Calculated properties

orthorhombic perovskite YInO3(121) surface; band alignment in G0W0 (on r2SCAN's bands) (remark: about 0.8 eV less on a face of like energy); E_vac − E_VBM (G0W0, lowest-energy surface): 7.93 eV; electron affinity χ of the lowest-energy surface from G_0W_0: 3.13 eV